Formula; Case; Functional; Remark; S 2p XPS chemical shift vs. S on the O site (q = 0) [eV]
baddeleyite-type HfO2; (F_O + S_O) complex, charge -1, on the O site with 3 Hf at 2.04 to 2.14 Å, atom: S with 4 Hf at 2.36 to 2.68 Å, 5 O at 2.56 to 2.99 Å and 1 F at 2.65 Å, part of the defect; HSE06 ΔSCF on r²SCAN geometries; such values missed their lab check, which had only other elements; -0.24